With vdW-DF2, we obtain for N₂H₄ adsorbate on the clean (110) surface of molybdenum (coverage 0.89 per nm², intact) (remark: the same calculation in r2SCAN+rVV10 missed its lab check) an E_ads (negative for stable adsorption) of -1.26 eV.
Calculations on AlH3(NMe3) adsorbed on α-cristobalite SiO2(101) with 4.9 single silanols per nm² (coverage 0.61 per nm², intact) with r2SCAN+rVV10 (remark: this method missed its lab check) yield an E_ads (negative for stable adsorption) of -0.87 eV.
Calculations on HNEtMe adsorbed on amorphous Al2O3 with 7.2 OH per nm² (coverage 0.90 per nm², intact) with RPBE-D3//r2SCAN+rVV10 (remark: not checked against measurements; one small patch, and a learned potential made the glass; the surface is metastable, as it has a lower form) yield an E_ads (negative for stable adsorption) of -1.41 eV.
Calculations on Ni(EtCp)2 adsorbed on Si-terminated NiSi2(111) with optB88-vdW//rev-vdW-DF2 (remark: the same calculation in rev-vdW-DF2 missed its lab check) yield an adsorption energy (negative values indicate binding) of -1.65 eV and an E_f [reference phases: Ni(s), CH₄(g), H₂(g)] of 13.41 eV.